rock-salt TiN, O-for-N substitution, on 1 of 16 sublattice sites; MACE-MPA-0 (machine-learned potential); substitution energy: -1.69 eV
PtBaP (P213, no. 198), S-for-P substitution, on 1 of 8 sublattice sites; SevenNet-l3i5 (machine-learned potential); substitution energy: -0.22 eV
CdHgZn2Se2S2 (Pm), In substituting for Hg, 1 in 4; r²SCAN; substitution energy: -0.15 eV
ordered TiPtGe0.75Si0.25 (Amm2, no. 38), Sc-for-Ti substitution (site 2 of 3), on 1 of 8 sublattice sites; MACE-MPA-0+D3(BJ) (machine-learned potential); substitution energy: -0.63 eV
zinc-blende ScN (F-43m), Al substituting for Sc, 1 in 16; GGA-PBEsol; substitution energy: 1.04 eV
MoS2, W-for-Mo substitution in a sheet, on 1 of 12 sublattice sites; GGA-PBEsol; substitution energy: 0.18 eV
alpha-Sb2Te3, Cd-for-Sb substitution, on 1 of 14 sublattice sites; r2SCAN+D3(BJ); substitution energy: -0.42 eV
ordered Ge1.5Si1.5N4 (Cc, no. 9), B-for-Ge substitution (site 1 of 3), on 1 of 6 sublattice sites; LDA (remark: doubtful: it includes the strain energy of another functional's geometry); substitution energy: 0.58 eV